{"compound": "amorphous phase of In-Ga-Zn-O with 1:1:4 cation stoichiometry", "system": "O atom (bonded to 1 In and 2 Zn at 1.92 to 2.13 Å), quenched, defect-free, sample ID 6", "method": "LAK on r2SCAN geometries", "remark": "such values missed their lab check; a learned potential made the glass", "quadrupole coupling C_Q of ¹⁷O [MHz]": 3.90}
{"compound": "In-doped (10-13)[1-210] symmetric tilt GB in hcp Ru", "system": "solute coverage of one atom per 0.67 nm²", "method": "r2SCAN", "remark": "only its sign was checked against measurements; the host has moments that may be an artifact", "Rice-Wang change in the work of separation per solute atom (negative if embrittling) (solute at its most stable site on either fracture surface) [eV]": -1.91, "change in the work of separation per area (solute at its most stable site on either fracture surface) [J/m²]": -0.46}
{"compound": "diamond cubic Si", "space_group": "Fd-3m", "system": "Au on Si's site next to Sb on Si's site, charge +1, spin 1/2, about Cs symmetry, nucleus: Si with 4 Si at 2.35 to 2.37 Å, 6.07 Å from the atom with the most spin, mean of 2 alike", "method": "HSE06", "remark": "the ground state is unsure; the isotropic part lacks core polarization", "isotropic ²⁹Si hyperfine coupling a [MHz]": -15.3, "axial ²⁹Si hyperfine coupling b (A∥ = a + 2b) [MHz]": -4.52}
{"compound": "Aurivillius-phase SrBi2Ta2O9", "space_group": "Cmc21", "system": "Co interstitial", "method": "r2SCAN", "remark": "a lower state may be missing", "local moment on the Co atom (charge +4, in its PAW sphere) [μB]": 2.07, "local moment on the Co atom (charge +3, in its PAW sphere) [μB]": 1.67}